Simulation summary

According to DFT-r2SCAN, trigonal TcTlNaF6 (space group P-31c) has a formation energy from the elements of -2.54 eV atom⁻¹.

At the r2SCAN+rVV10 level, La5Au2O2 (space group Fmmm) shows a formation energy from the elements of -1.75 eV atom⁻¹.